crystal & space group & case & theory & d_min(Mo–Mo) [Å] & d_min(Mo–Rh) [Å] & d_min(Rh–Rh) [Å] \\
\hline
rhodium & Fm-3m & Mo randomly substituted for Rh, 5.8 defects per 100 lattice sites & PBEsol & 2.78 & 2.58 & 2.62 \\